First-principles data

SG4 gives Sb substituting for Sc (15-fold site) in Sc5Si3 (space group P63/mcm) (1 in 20) (remark: doubtful: it includes the strain energy of another functional's geometry) a substitution energy of 1.30 eV.
PET-OMat-S (machine-learned potential) gives substitutional phosphorus on the arsenic site in AsBaRh2Sn (space group I4mm) (on 1 of 5 sublattice sites) a substitution energy of -0.58 eV.
PET-OMat-S (machine-learned potential) gives Sc substituting for Bi (site 2 of 2) in GeBi4Te7 (space group P-3m1) (1 in 12) (remark: doubtful: it includes the strain energy of another functional's geometry) a substitution energy of -2.42 eV.
DFT (PBEsol) predicts that substitutional tellurium on the sulfur site in AuS2Ta14 (space group R-3) (on 1 of 4 sublattice sites) has a substitution energy of 3.45 eV.
r2SCAN meta-GGA gives Nb substituting for Mg in MgV2O4 (space group I41/amd) (1 in 4) (remark: not the ground state; doubtful: the cell's symmetry or starting geometry may have kept it from a lower structure) a substitution energy of 2.80 eV.
HSE06 hybrid DFT gives substitutional hafnium on the calcium site in AgCaCu4 (space group F-43m) (on 1 of 4 sublattice sites) a substitution energy of 0.25 eV.
HSE06 hybrid DFT gives substitutional palladium on the copper site in Cu4In2MgTi (space group P4/mmm) (on 1 of 16 sublattice sites) a substitution energy of -1.35 eV.
DFT (PBEsol) gives substitutional lanthanum on the strontium site in MgPt2SrZn (space group I-4m2) (on 1 of 5 sublattice sites) a substitution energy of -0.67 eV.
r2SCAN meta-GGA predicts that substitutional tellurium on the antimony site (next to 1 Al and 3 Ga) in Al3As6Ga5Sb2 (space group Pm) (on 1 of 4 sublattice sites) has a substitution energy of 0.52 eV.
MS0 gives Al substituting for Mg (12-fold site) in Mg8LaZn4 (space group C2/m) (1 in 16) (remark: doubtful: it includes the strain energy of another functional's geometry) a substitution energy of -0.18 eV.
r²SCAN+rVV10 gives Cd substituting for Zn in MgZnS2 (space group Pmn21) (1 in 16) a substitution energy of 0.36 eV.
BEEF-vdW predicts that substitutional calcium on the magnesium site in Cu4La2MgSi3 (space group P-4m2) (on 1 of 4 sublattice sites) (remark: doubtful: it includes the strain energy of another functional's geometry) has a substitution energy of 0.66 eV.
r2SCAN meta-GGA predicts that substitutional bromine on the tellurium site (next to 2 Hg and 2 Zn) in HgTe4Zn3 (space group Pmm2) (on 1 of 16 sublattice sites) (remark: doubtful) has a substitution energy of 0.26 eV.
rVV10 gives S substituting for As in β-As2Te3 (space group R-3m) (1 in 14) a substitution energy of 0.57 eV.
DFT-LDA predicts that Al substituting for Sn (5-fold site) in Ba3Au8Sn3 (space group P-1) (1 in 6) (remark: doubtful: it includes the strain energy of another functional's geometry) has a substitution energy of -0.26 eV.
BEEF-vdW gives substitutional cadmium on the silver site in Ag2Au3In3 (space group P6_3/mcm) (on 1 of 8 sublattice sites) (remark: doubtful: it includes the strain energy of another functional's geometry) a substitution energy of -0.05 eV.
MACE-MPA-0 (machine-learned potential) gives substitutional calcium on the lanthanum site in Cu2La2O5 (space group Pbam) (on 1 of 8 sublattice sites) a substitution energy of 1.91 eV.
r2SCAN meta-GGA gives substitutional arsenic on the tellurium site (next to 2 Cu) in CuTe2Y (space group P2/m) (on 1 of 16 sublattice sites) a substitution energy of 0.84 eV.
PET-OMat-S (machine-learned potential) gives substitutional iron on the copper site in BaCu2Ni (space group R-3m) (on 1 of 16 sublattice sites) a substitution energy of 0.69 eV.
PET-OMat-S (machine-learned potential) predicts that Ag substituting for Pt in Pt3In2 (space group P63/mmc) (1 in 24) has a substitution energy of 0.72 eV.
BEEF-vdW gives Zn substituting for Cu in V3Cu2 (space group I4/mmm) (1 in 10) a substitution energy of -0.11 eV.
rev-vdW-DF2 predicts that substitutional carbon on the nitrogen site (next to 3 Hf and 3 Zr) in Hf2N2Zr (space group R3m) (on 1 of 14 sublattice sites) (remark: doubtful: it includes the strain energy of another functional's geometry) has a substitution energy of 1.87 eV.
HSE06 hybrid DFT predicts that substitutional cobalt on the germanium site in chalcopyrite-type GeP2Zn (on 1 of 8 sublattice sites) (remark: doubtful: it includes the strain energy of another functional's geometry) has a substitution energy of 1.56 eV.
DFT (PBEsol) predicts that substitutional nitrogen on the oxygen site (next to 4 La) in pyrochlore Ir2La2O7 (on 1 of 28 sublattice sites) has a substitution energy of 4.52 eV.